Simulation summary

| Compound | System | Functional | Result |
|---|---|---|---|
| gaseous CuCl(NCMe) | name: (acetonitrile)chlorocopper | ωB97X-D3(BJ) | copper–chlorine distance 2.093 Å; copper–nitrogen distance 1.866 Å; Cl–Cu–N angle 180 degrees |
| gas-phase ligand exchange Cu(iPr-amd) + AlCl3 → CuCl + Al(iPr-amd)Cl2 | iPr-amd: N,N'-diisopropylacetamidinate | ωB97X-D3(BJ) | Cu-Cl distance (new bond, first product) 2.08 Å; MBO of the newly formed Cu–Cl bond in product 1 0.94; first product's Hirshfeld charge on copper 0.42 e; Al-N bond length in the second product (bond formed by the reaction) 1.89 Å; Mayer's bond order for the new aluminum-nitrogen bond in the second-listed product 1.50; q(Al) (Hirshfeld, second product) 0.44 e |
| gaseous CuCl(CO)⁺ | doublet, cation of: carbonylchlorocopper | ωB97X-D3(BJ) | copper–chlorine distance 2.088 Å; copper–carbon distance 1.967 Å; C–Cu–Cl angle 160 degrees |
| transition state for formation of Cu(SiH3) and SiH3Cl from CuCl and Si2H6 by homogeneous vapor-phase silylation | reaction path with 2S+1 = 1 | ωB97X-D3(BJ) | d(Cu–Cl) of the breaking bond 2.15 Å; Mayer bond order of the breaking Cu–Cl bond 0.71; length of the breaking Si–Si bond 3.21 Å; Mayer bond-order index for the dissociating Si-Si bond 0.16; Cu···Si separation in the nascent bond 2.27 Å; Mayer bond order of the incipient Cu···Si bond 0.85 |
| gas-phase ligand exchange CuCl + Al(N(CH3)2)3 → Cu(N(CH3)2) + Al(N(CH3)2)2Cl | - | ωB97X-D3(BJ) | reacting Cu-Cl bond length in reactant 1 2.08 Å; Mayer bond order of the first reactant's reacting copper–chlorine bond 0.94; Cu partial charge in the first reactant (Hirshfeld scheme) 0.42 e; length of the aluminum–nitrogen bond that reacts in the second reactant 1.78 Å; BO_Mayer(Al–N) of the reacting bond in reactant 2 1.11; Hirshfeld charge on Al in the second reactant 0.58 e |
| gaseous CuCl2 | - | PBE0-D3(BJ) | Cu-Cl internuclear separation (center-ligand) 2.043 Å; intrinsic atomic orbital charge on the central Cu 1.02 e; Bader charge of the central Cu atom 0.93 e |
| gaseous CuCl(OH)⁻ | singlet, anion of: chloro(hydroxo)copper | ωB97X-D3(BJ) | copper–chlorine distance 2.150 Å; copper–oxygen distance 1.844 Å; Cl–Cu–O angle 178 degrees |
| gaseous [CuCl]2 | - | PBE0-D3(BJ) | Cu-Cl internuclear separation (center-ligand) 2.232 Å; intrinsic atomic orbital charge on the central Cu 0.60 e; Bader charge of the central Cu atom 0.58 e; distance between the two central atoms 2.357 Å |